* Na<sub>2</sub>InGaGe<sub>4</sub> [Cc]: r²SCAN shear modulus 34 GPa, E-modulus 84 GPa
* CuBe2CoO4 [P63/mmc]: r²SCAN+U shear modulus 107 GPa, E-modulus 274 GPa